First-principles data

crystal	symmetry	case	method	remark	result
rhombohedral AlBiO3	#161	substitutional Ir on the Bi site, Ir doping level: 12.5%	HSE	-	theoretical largest Eg near the Fermi energy 3.570 eV; theoretical energy gap between occupied and unoccupied states 3.570 eV
monoclinic V2Co3	P21/m	-	WC	-	theoretical electronic band gap 0.00 eV
hexagonal CoNi2InSb	P-6m2	-	SevenNet-0 (machine-learned potential)	without LO-TO splitting	ω_max(Γ) 221 cm-1
tetragonal BeZnTe2	I-42d	(110) surface, 8.3 Å film	WC	-	VBM depth below vacuum 5.33 eV